Crystal, Symmetry, System, Theory, Remark, Result
bare (110) face of tungsten, -, "inhibitor layer of FC6H4NH2 (bound by FC6H4NH2 → C6H5NF* + ½ H2), 1.48 nm² cell", optB88-vdW//r²SCAN+rVV10, r2SCAN+rVV10 missed its lab check on layers' densities and losses, reaction energy per added molecule (from 0 to 0.7 per nm²) -2.44 eV; reaction energy per added molecule (from 0.7 to 1.3 per nm²) -2.70 eV; reaction energy per added molecule (from 1.3 to 2 per nm²) -1.55 eV; reaction energy per added molecule (from 2 to 2.7 per nm²) -1.94 eV; reaction energy per added molecule (from 2.7 to 3.4 per nm²) -0.40 eV
reaction 7 Al(CH3CH(CH2)CH3)3(g) + Ti(CH3)2Cp2(g) → Al3Ti(s) + 2 Al(CH3CH(CH2)CH3)2(CH3)(g) + 2 AlCp(g) + 17 CH3C(CH2)CH3(g) + 17/2 H2(g), -, -, ωB97M-V with measured sublimation enthalpies and rev-vdW-DF2's formation energy of the solid, this method missed its lab check, reaction enthalpy at 298 K 12.65 eV
Al/Rh-terminated RhAl(110) with adsorbed RhHF5, -, -, rev-vdW-DF2, "the surface itself rearranges; some starts fell apart, so it may be short-lived", net Bader charge on the adsorbate -2.24 e; work function change on adsorption (one adsorbate per 1.01 nm²) 1.86 eV; highest harmonic wavenumber of the adsorbate 1582 cm-1
wurtzite GaN containing 33.3 at.% indium relative to total cations, -, "(0001) film at +1% biaxial strain, one quasi-random Ga32In16N48 cell", HSE06 on r²SCAN+rVV10 geometries, this method missed its lab check, theoretical band gap (counting any defect levels) 2.07 eV
(110) face of silicon in which every outermost atom carries one hydrogen atom, -, "reaction Si-H* + MoO2Cl2 → Si-Cl* + MoHO2Cl, 1.25 nm² cell, gas at 10 Pa", transition-state theory on HSE06-D3(BJ)//r²SCAN+rVV10, r2SCAN+rVV10 missed its lab check on sticking probabilities; with estimated vibrations, log10 of the rate constant of the reaction from the adsorbed state in s⁻¹ (250 °C) -0.2
wurtzite GaN, P6_3mc, "Mo-on-Ga substitution, in its lowest form at each charge", DD-r²SCAN, not checked against measurements, "relaxation volume (charge +2, Fermi level at the valence band top) 5.4 Å³; relaxation volume (charge +2, Fermi level at the conduction band bottom) 17.5 Å³; slope of the formation energy with tensile biaxial strain in the (001) plane (charge +2, Fermi level at the valence band top) -194 meV/%; slope of the formation energy with tensile strain under uniaxial stress along [100] (charge +2, Fermi level at the valence band top, minimum over orientations) -70 meV/%; slope of the formation energy with tensile strain under uniaxial stress along [100] (charge +2, Fermi level at the valence band top, maximum over orientations) -56 meV/%"
S substitution for Si at the (101) TB in MnP-type NiSi, -, "most stable site, one solute atom per 1.01 nm²", DFT (r2SCAN), -, shortest S-Ni distance from the solute 2.17 Å; shortest S-Si distance from the solute 2.75 Å; Bader charge of the S solute -0.66 e; Voronoi volume of the S solute 12.0 Å³
gaseous PhCHO⁺, -, "doublet, cation of: benzaldehyde", ωB97X-D3(BJ), -, zero-point energy 2.941 eV
ZrCp2Me2 adsorbed on α-cristobalite SiO2(101) with 4.9 single silanols per nm², -, "coverage 0.61 per nm², intact", ωB97M-V//r²SCAN+rVV10, the same calculation in r2SCAN+rVV10 missed its lab check, adsorption energy (negative if bound) -0.92 eV
cubic HfN, Fm-3m, Mn_Hf at the (111) CTB with a cation twin plane, DFT (r2SCAN), -, Bader charge of Mn (on the site nearest the fault plane) 1.03 e; distance from Mn to its nearest atom (on the site nearest the fault plane) 2.357 Å; Bader charge of Mn (far from the fault) 1.24 e; distance from Mn to its nearest atom (far from the fault) 2.282 Å; relaxation volume (far from the fault) -1.2 Å³
bare Ru(0001), -, "tricarbonyl(trimethylenemethane)ruthenium adsorbed on a full inhibitor layer of N,N-dimethylaniline (bound by PhNMe2 → C8H10N* + ½ H2; 1.9 per nm²), less one molecule per cell,, 1.57 nm² cell", rev-vdW-DF2//r²SCAN+rVV10, not checked against measurements, molecular adsorption energy (negative if bound) -0.73 eV
self-trapped holes (a peroxide at charge +2) in amorphous In-Zn oxide (In:Zn = 1:5), -, "mean over sites at the top of the valence band, Fermi level at the conduction band minimum, against the perfect film", HSE06 (relaxed in HSE06), "a learned potential made the glass; not checked against measurements, and a related check on crystals missed", formation energy (charge +2) 2.82 eV; formation energy (charge +1) 1.67 eV
[SnF5(H2O)]⁻ in aqueous solution, -, "octahedral, singlet", B3LYP-D4/C-PCM with 12 explicit outer waters, -, mean bond length from Sn to F 2.004 Å; mean bond length from Sn to water 2.085 Å; number of hydrogen bonds donated to the outer waters 2; number of hydrogen bonds accepted from the outer waters 6
bare (0001) face of cobalt, -, "tricarbonyl(trimethylenemethane)ruthenium adsorbed, 0.84 nm² cell", RPBE//r²SCAN+rVV10, not checked against measurements; the adsorbed molecule has a nearly broken bond, molecular adsorption energy (negative if bound) -0.24 eV
[Pd(C3H4N2)(H2O)3]2+ in water, -, "square planar, singlet, ligand bound by 1 ring N, protonated at ring N; ligand, in any protonation state: pyrazole", ωB97M-V/SMD//B3LYP-D4 with 12 explicit outer waters, -, total intrinsic atomic orbital charge on the outer waters 0.55 e
wz-GaN:Sc (50 at.% of cations) with Sc in unbroken [0001] columns, -, "stress-free, Ga24Sc24N48 cell", r²SCAN+rVV10, not checked against measurements, electromechanical coupling kt² 19.7 %